DFT results

When the ordered Ga0.6Al0.4Sb(11-20) surface (No. 160) (4.4 Å film) is calculated with DFT (PBE), the E_vac − E_CBM is 3.83 eV.
Experiment gives InP (F-43m) a band gap of 1.3 eV (sphalerite). When cubic indium(III) phosphide (No. 216) is calculated with WC, the calculated bandgap energy is 0.40 eV.